At the r2SCAN+rVV10 level, a free-standing α-Al2O3(10-10) slab (corundum, R-3c) with 8 cation layers (indexed on a 4.8 × 4.8 × 13.0 Å cell, 2×1 cell, bare, doped with 2 Mg for Al and 1 O vacancy per 123 Å² cell, dopants in the second cation layer) (remark: not checked against measurements; includes a move of the O vacancy to the surface) shows a mean change on doping in the bond vectors of cation layer 1 (counted from the face near the dopants) of 0.30 Å, a mean change on doping in the bond vectors of cation layer 2 (counted from the face near the dopants) of 0.47 Å, a mean change on doping in the bond vectors of cation layer 3 (counted from the face near the dopants) of 0.12 Å, a mean change on doping in the bond vectors of cation layer 4 (counted from the face near the dopants) of 0.06 Å, a mean change on doping in the bond vectors of cation layer 5 (counted from the face near the dopants) of 0.03 Å and a mean change on doping in the bond vectors of cation layer 6 (counted from the face near the dopants) of 0.02 Å.

At the HSE06 ΔSCF on r2SCAN+rVV10 geometries level, a Hf atom (in C8H24HfN4; bonded to 4 N, and to Cl of the surface) of reacted Hf(NMe2)4 (turned into C8H24ClHfN4 (with Cl from the slab, on Si)) on Si0.5Ge0.5(100)-(2×1), with one Cl on each dimer atom (coverage 0.82 per nm²) (remark: its lab check passed, but had no case like this; one random arrangement of the alloy; its calibration, in a metal, may not carry over; other products may be lower; less sure for a transition metal in a compound) shows a core-level Hf 4f7/2 binding energy (from the vacuum level of the adsorbate-free surface, calibrated to one measured line) of 20.69 eV.

At the optB88-vdW on rev-vdW-DF2 geometries level, an ordered monolayer of the thiol C12H10S (R-SH → RS* + H*, R = biphenyl-4-yl, H* on a surface anion) on uncoated rutile-phase TiO2(110) (remark: not checked against measurements; sensitive to the slab's thickness; a small difference, which magnifies errors; at one density or more, not every molecule is bonded to the surface; at one density or more, protons moved, so the layer isn't quite the equation's product) shows a reaction energy per added molecule (on going from 3.49 to 5.23 per nm², negative if favourable) of -0.9 eV.

According to r2SCAN ΔSCF, a hydroxyl's O at interstitial H (charge +1) in amorphous In-Zn-O with In:Zn = 1:2 (remark: a learned potential made the glass; some sites aren't minima in HSE06; some sites include a lasting rearrangement of the glass) has a scatter (1σ) of the core-level O 1s binding-energy shift (over 27 sites) of 0.40 eV.

According to r2SCAN on r2SCAN+rVV10 geometries, a C atom (in C2H6Al; bonded to 3 H and Al; one of 2 alike) of the adsorbed product of the step AlMe3 → AlMe2* + Me* on clean Al(111) surface (coverage 0.91 per nm²) (remark: the product may have lower forms) has a Bader charge of C (ground state) of -0.74 e, a Bader charge of C (with the core hole, counting its charge) of -1.37 e and an adsorbate's gain of Bader electrons with the core hole (which overstates the charge transfer) of 0.74.

At the r2SCAN+rVV10 level, an MFM capacitor at V = 0 (film: Pca21 ZrO2 (001), both electrodes: TiN (111) with Ti termination) (8 cation planes thick, rock-salt TiN strained to fit the film, abrupt single-domain model, polarization counted from cubic fluorite, with 1/2 N added for each outermost cation at its top interface, polarized away from the top interface) (remark: not checked against measurements; includes any change in the interface's reconstruction) shows an energy change from the stoichiometric interface (relative to N2 at 0 K, uncorrected) of -3.79 eV per N added.

At the level of a mean-field microkinetic model on r2SCAN+rVV10//rev-vdW-DF2 (worse than guessing on published processes), Ni(tmeda)Cl2/HCOOH thermal ALD of Ni on Ni(111) (doses: 10 Pa for 2 s then 100 Pa for 10 s, with 5 s purges, tmeda: tetramethylethylenediamine) (remark: this model missed its lab check; the model has no sink for the precursor's carbon, so any that stays limits growth; no sign that the precursor is stable; the precursor may be bound too weakly, as this method favours another spin) shows a highest temperature of the ALD window (scanned from 50 to 400 °C) of 400 °C.

At the G0W0@ωB97X-D3(BJ)//ωB97X-D3(BJ) level, gaseous SiH2Me2 (name: dimethylsilane) (remark: not checked against measurements) shows a binding energy of occupied level 7 (counted from the highest, with levels of like energy grouped) of 22.4 eV and a binding energy of occupied level 8 (counted from the highest, with levels of like energy grouped) of 23.0 eV.

At the r²SCAN level, an O atom (bonded to 3 In and 1 Ga; to 3 In without the defect; 3.52 Å from the defect) at interstitial H (charge +1; as a hydroxyl; nearest metals Ga at 2.4 Å, In at 2.6 Å, In at 2.8 Å, In at 2.9 Å and Zn at 3.2 Å) in amorphous mixed oxide of indium, gallium and zinc in the atomic proportions 10:1:1 (remark: not checked against measurements; a learned potential made the glass; includes a lasting rearrangement of the glass; without the cell's charged background, about 0.2 eV higher per unit of positive charge; with the core hole its sign may differ) shows an initial-state O 1s binding-energy shift (relative to its element's mean in the defect-free film) of 0.35 eV and an initial-state O 1s binding-energy shift (relative to the same atom without the defect) of 0.36 eV.

According to LAK on r2SCAN geometries, a Ga atom (neighbours O at 1.79, 1.81, 1.85 and 1.86 Å; nearest metal Ga at 3.16 Å; 2.74 Å from the defect) at an O vacancy holding one H (charge 0; as H on metal; the missing O was bonded to 3 Ga; nearest metals Ga at 1.6 Å, Ga at 2.2 Å, Ga at 2.6 Å, Ga at 2.8 Å and Ga at 3.1 Å) in amorphous In-Ga-O with In:Ga = 1:2 (remark: not checked against measurements; a learned potential made the glass; the isotropic part lacks core polarization; this form is never the stable one in HSE06) has an isotropic ⁶⁹Ga hyperfine coupling of -25.4 MHz, a principal ⁶⁹Ga hyperfine value (smallest in size) of -24.7 MHz, a principal ⁶⁹Ga hyperfine value (middle in size) of -25.2 MHz and a principal ⁶⁹Ga hyperfine value (largest in size) of -26.5 MHz.

At the r2SCAN+rVV10 level, the band of the antisymmetric Al-C stretch of CH2 bonded to Al and C (mixed with the bend of OH bonded to Al and Hf; one mode per cell) at the reacting site after the step O-H* + AlEt3 → O-AlEt2* + C2H6 on HfO2(-111) (monoclinic, hydroxylated, terminal OH 2.3/nm², bridging OH 2.3/nm²) (1.3 nm² cell) (remark: not checked against measurements; the product may have lower forms) shows an infrared intensity (per cell, field normal to the surface) of 0.3 km/mol.

At the PBEsol on rescaled r2SCAN geometries level, one argon atom introduced into the amorphous TiSi structure (in one cell, at the highest saddle of the easiest endless path, with nearby atoms Ti 2.34, Ti 2.40, Ti 2.45, Si 2.68 Å away, without zero-point energy) (remark: not checked against measurements; the chain of hops may not join up in DFT; for H in metallic glasses such barriers are mostly above the measured ones; a learned potential made the glass) shows an activation energy of permeation (per atom, from Ar gas) of 6.68 eV.

At the r²SCAN level, a Ga atom (bonded to 4 O; 3.83 Å from the defect) at interstitial H (charge -1; as a hydroxyl; nearest metals Ga at 2.5 Å, Zn at 2.5 Å, Ga at 2.6 Å, Ga at 2.7 Å and Ga at 2.9 Å) in amorphous Ga-Zn oxide (Ga:Zn = 5:1) (remark: such values missed their lab check; a learned potential made the glass; metals trap two of the electrons) shows a quadrupole coupling C_Q of ⁷¹Ga of 16.2 MHz and a field-gradient asymmetry η of 0.07.

According to PBEsol on r2SCAN geometries, the recoil ejection of SiCl2 from the surface of α-quartz SiO2(0001) with 9.7 geminal silanols per nm², then modified (OH replaced by Cl: 6.3 per nm²) (kick along the outward normal to the group SiCl2 as a whole, which has 2 Si-O bonds to the surface and whose Si lies 3.86 Å below the highest atom, 1.44 nm² cell at 0 K) (remark: not checked against measurements) has a frozen-atom removal energy (to take neutral SiCl2 far away with every atom frozen) of 10.18 eV.

According to r2SCAN+rVV10 on rescaled r2SCAN geometries, one O atom captured by the Ta monovacancy in tetragonal TiTaN2 [I41/amd] (remark: not checked against measurements; the real crystal is probably full of vacancies, unlike this ideal one; the lone vacancy reconstructs, with one Ti atom moved from its own site to a site of Ta) has a log10 of the vacancies per host atom needed to trap half of the O (100 °C) of -12.4, a log10 of the vacancies per host atom needed to trap half of the O (400 °C) of -7.1 and a log10 of the vacancies per host atom needed to trap half of the O (800 °C) of -4.6.

At the harmonic transition-state theory on r2SCAN+rVV10//rev-vdW-DF2 level, the reaction Pt(MeCp)* + O* → Pt* + cyclo[C(CH3)(O)CHCHCHCH]* on Pt(111) (remark: the same calculation in rev-vdW-DF2 missed its lab check on barriers; the saddle is only one stage's, and another may be higher; the barrier may be too low, as DFT didn't follow the whole path; DFT didn't follow the whole path) shows a log10 of the forward rate constant in s⁻¹ (200 °C, per site at unit coverages) of -3.9, a log10 of the forward rate constant in s⁻¹ (300 °C, per site at unit coverages) of -1.3, a log10 of the forward rate constant in s⁻¹ (400 °C, per site at unit coverages) of 0.5 and a log10 of the backward rate constant in s⁻¹ (300 °C, per site at unit coverages) of 2.8.